Computed values

At the HSE06 level, Mo on the Bi site (Mo_{Bi}) in BaLaNiBiO6 [Cm, #8] (on 1 of 4 sublattice sites) (remark: doubtful: the moment doesn't fit the electron count, so bands are partly filled on this k-mesh) shows a calculated max. energy gap near E_F of 0.619 eV, a calculated E_gap (HOMO-LUMO) of 0.000 eV, a total magnetic moment per cell of 7.25 μB and a maximum local spin moment of 1.712 μB. At the PBEsol level, P on the N site (P_{N}) (site 2 of 2) in Y5ScN6 [C2/m, #12] (on 1 of 24 sublattice sites) shows a substitution energy of 2.29 eV. At the HSE06 level, Pb substituting for Al in Pt3Al [P4/mbm] (1 in 8) shows a substitution energy of 2.79 eV. According to EV93, a sheet of UB2O6 (uranyl metaborate) [C2/c, #15] (1L) has an electron affinity (EA) of 5.00 eV.